At the DFT-r2SCAN level, an extra In atom in amorphous Ti42C17N41 (relaxed from the largest voids, mean over sites) (remark: not checked against measurements; a learned potential made the glass) shows a solution energy relative to bulk In of 1.32 eV.
At the DFT-r2SCAN level, interstitial F in TaSi2 [P6222] (most stable site, F next to 1 Si and 2 Ta, F taken from F2 gas) (remark: not checked against measurements) shows a solution energy without ZPE correction of 0.91 eV and a heat of solution with zero-point correction of 0.95 eV.
According to RPBE on rescaled r2SCAN geometries, a Cl interstitial defect in cubic RhAl [Pm$\bar{3}$m] (most stable position, Cl coordination: 2 Al + 4 Rh, Cl source: Cl$_2$(g)) (remark: not checked against measurements; the small cell strains the interstitial, raising its energy) has a solution energy without ZPE correction of 6.82 eV and a ΔE$_{sol}$ (with r2SCAN ZPE correction) of 6.88 eV.
According to optB86b-vdW on r2SCAN geometries, a Ni dopant on a Cu site in tetragonal CuAl$_2$ [I4/mcm] (element-rich limits at μ$_i$ = μ$_i$(pure element) or where a vacancy formation energy reaches zero, other compounds neglected) (remark: not checked against measurements) has a solution energy of Ni under Cu-rich conditions, relative to bulk Ni of -0.91 eV and a solution energy of Ni under Al-rich conditions, relative to bulk Ni of -1.39 eV.
According to r2SCAN on r2SCAN+rVV10 geometries, one H2 molecule in borosilicate glass with an atomic ratio B:Si = 4:15 (modeled as Si$_{30}$B$_8$O$_{72}$) (lowest-energy site in one cell, centered 3.07 Å from the nearest atom of the pristine glass, shortest contact H–O 2.75 Å) (remark: not checked against measurements; the glass is a bond-switching model) has a solution energy E$_{sol}$ (gas-phase reference, negative = bound) of -0.04 eV.
At the RPBE on rescaled r2SCAN geometries level, O trapped at a vacancy of N in cubic HfN [Fm$\bar{3}$m] (oxygen absorbed from gaseous O$_2$ at a site bordered by 6 Hf, counting the cost of creating the vacancy by moving one N to its elemental phase) (remark: not checked against measurements) shows a solution energy without ZPE correction of -0.95 eV and a ΔE$_{sol}$ (with r2SCAN ZPE correction) of -0.93 eV.
At the r2SCAN+rVV10 level, one HCl molecule in SiO$_2$ glass with six Si atoms per OH group (represented by Si$_{36}$O$_{75}$H$_6$) (lowest-energy site in one cell, centered 3.33 Å from the nearest atom of the pristine glass, shortest contact H–O 2.00 Å) (remark: not checked against measurements; the glass is a bond-switching model) shows a solution energy E$_{sol}$ (gas-phase reference, negative = bound) of -0.55 eV and a ZPE term in the dissolution energy of 0.05 eV.
According to DFT-r2SCAN, an extra Al atom in organosilicate glass (SiCOH) with CH2 as a quarter of its bridges (charge +2, Fermi level at mid-gap, mean over cells' lowest sites) (remark: not checked against measurements; the glass is a bond-switching model) has a solution energy relative to bulk Al of 4.24 eV and a solution energy relative to an isolated Al atom of 0.65 eV.
According to PBEsol on r2SCAN geometries, an extra Li atom in amorphous AlN (charge +1, Fermi level at mid-gap, mean over cells' lowest sites) (remark: not checked against measurements; a learned potential made the glass) has a solution energy relative to bulk Li of -0.89 eV and a solution energy relative to an isolated Li atom of -2.57 eV.
According to r2SCAN+rVV10 on r2SCAN geometries, K interstitial in a-Al$_2$SiO$_5$ (defect charge +1, E$_F$ at mid-gap, mean over cells (lowest-energy site in each)) (remark: not checked against measurements; a learned potential made the glass) has a solution energy relative to bulk K of -2.66 eV and a solution energy relative to an isolated K atom of -3.58 eV.
According to DD-PBE0 on r2SCAN geometries, an excess In atom dissolved in fluorosilicate glass (SiOF) at 7% F (defect charge +2, E$_F$ at mid-gap, mean over cells (lowest-energy site in each)) (remark: not checked against measurements; the glass is a bond-switching model) has a solution energy relative to an isolated In atom of 0.40 eV.
According to r2SCAN on r2SCAN+rVV10 geometries, one He atom in a-Ta$_2$O$_5$ (lowest-energy site in one cell, centered 2.41 Å from the nearest atom of the pristine glass, shortest contact He–O 2.46 Å) (remark: not checked against measurements; a learned potential made the glass) has a solution energy E$_{sol}$ (gas-phase reference, negative = bound) of 0.11 eV.
At the rev-vdW-DF2 on r2SCAN+rVV10 geometries level, one Ar atom in OSG (SiCOH) with two methyl groups per three Si atoms (modeled as Si$_{27}$C$_{18}$O$_{45}$H$_{54}$) (lowest-energy site in one cell, centered 3.14 Å from the nearest atom of the pristine glass, shortest contact Ar–H 3.19 Å) (remark: not checked against measurements; the glass is a bond-switching model) shows a solution energy E$_{sol}$ (gas-phase reference, negative = bound) of -0.22 eV.
According to r2SCAN+rVV10, one Xe atom in amorphous SiN:H containing 20 at.% hydrogen (modeled as Si$_{44}$N$_{62}$H$_{26}$) (lowest-energy site in one cell, centered 0.73 Å from the nearest atom of the pristine glass, shortest contact Xe–H 2.42 Å) (remark: not checked against measurements; the glass is a bond-switching model; counted from a lower form of the glass) has a solution energy E$_{sol}$ (gas-phase reference, negative = bound) of 0.78 eV and a ZPE term in the dissolution energy of 0.02 eV.
At the DFT-r2SCAN level, S trapped at a vacancy of Ni in cubic NiAl [Pm$\bar{3}$m] (S coordination: 8 Al + 6 Ni, vacancy E$_f$ included, S ref.: H$_2$S with H$_2$ evolved, Ni ref.: pure element) (remark: not checked against measurements) shows a solution energy without ZPE correction of 2.88 eV and a heat of solution with zero-point correction of 2.77 eV.
At the optB86b-vdW on r2SCAN geometries level, Au on C's site in TiC [Fm-3m] (remark: not checked against measurements) shows an Au impurity formation energy, referenced to bulk Au and diamond of 4.80 eV.
According to r2SCAN+rVV10, one triplet O2 molecule in P2O5-SiO2 glass with an atomic ratio Si:P of 8:1 (model composition Si$_{32}$P$_4$O$_{74}$) (lowest-energy site in one cell, centered 2.73 Å from the nearest atom of the pristine glass, shortest O–O contact 2.78 Å) (remark: not checked against measurements; the glass is a bond-switching model; the search can miss sites where the gas takes an electron or reacts) has a solution energy E$_{sol}$ (gas-phase reference, negative = bound) of -0.28 eV and a ZPE term in the dissolution energy of 0.03 eV.
At the rev-vdW-DF2 on r2SCAN+rVV10 geometries level, one Cl2 molecule in hydrogenated amorphous silicon carbonitride (SiCN:H) with 39% H (modelled as Si36N22C28H54) (at one cell's lowest site, centred 2.85 Å from the nearest atom of the undisturbed glass, closest contact Cl to H 2.44 Å) (remark: not checked against measurements; the glass is a bond-switching model; for the intact gas, which may also react with the glass) shows a solution energy E$_{sol}$ (gas-phase reference, negative = bound) of -0.43 eV.
At the PBEsol on rescaled r2SCAN geometries level, a N interstitial defect in tetragonal Ru$_2$Al$_3$ [I4/mmm] (ground-state configuration, N adjacent to 2 Al and 4 Ru, for NH$_3$ reacting to give dissolved N and free H$_2$) (remark: not checked against measurements) shows a solution energy without ZPE correction of 1.47 eV and a ΔE$_{sol}$ (with r2SCAN ZPE correction) of 1.07 eV.
At the r2SCAN+rVV10 on rescaled r2SCAN geometries level, O trapped at a vacancy of Al in cubic Mo$_3$Al [Pm$\bar{3}$n] (O coordination: 4 Mo, incl. E$_f$(V_Al) vs. elemental Al, O source: H$_2$O, H$_2$ released) (remark: not checked against measurements) shows a solution energy without ZPE correction of 4.47 eV and a ΔE$_{sol}$ (with r2SCAN ZPE correction) of 4.24 eV.
According to PBE0-D3(BJ) on r2SCAN+rVV10 geometries, one He atom in a-ZrO$_2$ (lowest-energy site in one cell, centered 2.38 Å from the nearest atom of the pristine glass, shortest contact He–O 2.45 Å) (remark: not checked against measurements; a learned potential made the glass) has a solution energy E$_{sol}$ (gas-phase reference, negative = bound) of 0.16 eV.
At the r2SCAN on r2SCAN+rVV10 geometries level, one N2 molecule in BPSG (Si$_{28}$B$_6$P$_4$O$_{75}$ model, Si:B:P = 14:3:2) (lowest-energy site in one cell, centered 3.13 Å from the nearest atom of the pristine glass, shortest contact N–O 2.96 Å) (remark: not checked against measurements; the glass is a bond-switching model) shows a solution energy E$_{sol}$ (gas-phase reference, negative = bound) of -0.06 eV.
According to optB86b-vdW on r2SCAN geometries, Co on Mo's site in Mo2C [Pbcn] (remark: not checked against measurements) has a dissolution energy of Co with elemental bulk Co and Mo as reference states of 1.11 eV.
According to r2SCAN+rVV10 on r2SCAN geometries, an extra Ru atom in amorphous Al2SiO5 (charge +3, Fermi level at mid-gap, mean over cells' lowest sites) (remark: not checked against measurements; a learned potential made the glass) has a solution energy relative to bulk Ru of 5.82 eV and a solution energy relative to an isolated Ru atom of -0.85 eV.